First-principles data

| Compound | System | Method | Remark | Migration energy along [310] [eV] | Migration barrier along the easiest direction, referenced to bulk [eV] | Migration barrier in the easiest direction minus the bulk's, plus the segregation energy [eV] |
|---|---|---|---|---|---|---|
| diffusion of the pair of substitutional Ge and a vacancy on Si sites along the Σ5 (001) twist grain boundary in diamond-cubic Si | charge 0 | DD-PBE0 | not checked against measurements | 2.11 | 1.54 | -0.77 |